First-principles data

crystal & system & method & remark & result \\
\hline
amorphous SiO$_{2}$ with 4.1 × 10¹⁴ OH groups/cm² & reaction O-H* + O-Al(acac)2* → (O)2Al(acac)* + Hacac (later ligand exchange; following O-H* + Al(acac)3 → O-Al(acac)2* + Hacac; the grafted Al is bonded to one O of the surface), in-plane supercell area of 1.45 nm² & HSE06-D3(BJ)//r²SCAN+rVV10 & may be largely strain; one patch of a glass that a learned potential made & calculated gap of the thin slab with its surface states (after the step, with any gaseous product gone) 4.67 eV; highest occupied level of the slab (after the step, with any gaseous product gone, relative to vacuum) -7.27 eV; lowest unoccupied level of the slab (after the step, with any gaseous product gone, relative to vacuum) -2.60 eV \\
β-Si$_{3}$N$_{4}$(0001) surface with 6.0 Cl atoms and 6.0 NH groups per nm² & etch step (*N)SiCl3 + Cl2(g) → *NCl + SiCl4(g) (Cl2 breaking the last Si-N back bond; once the site has reacted with 2 HCl), simulation cell of 1.50 nm² & HSE06-D3(BJ)//r²SCAN+rVV10 & includes the strain of a crowded layer; one edge is a state of the slab's back & calculated gap of the thin slab with its surface states (before the step) 5.01 eV; highest occupied level of the slab (before the step, relative to vacuum) -7.13 eV; lowest unoccupied level of the slab (before the step, relative to vacuum) -2.12 eV; calculated gap of the thin slab with its surface states (at the transition state) 3.13 eV; calculated gap of the thin slab with its surface states (after the step, with any gaseous product gone) 4.86 eV; highest occupied level of the slab (after the step, with any gaseous product gone, relative to vacuum) -6.96 eV \\
otherwise H-covered Si(001)-2×1 & reaction Sb(CH3)3(g) → Sb(CH3)2* + CH3* (dissociative adsorption) at the two atoms of one dimer (bare Si and bare Si), 2.36 nm² cell & HSE06-D3(BJ)//r²SCAN+rVV10 & its k-points omit Γ, so the gap may be too wide & calculated gap of the thin slab with its surface states (before the step) 1.56 eV; highest occupied level of the slab (before the step, relative to vacuum) -5.34 eV; lowest unoccupied level of the slab (before the step, relative to vacuum) -3.78 eV; calculated gap of the thin slab with its surface states (at the transition state) 1.79 eV; calculated gap of the thin slab with its surface states (with the products adsorbed) 2.40 eV \\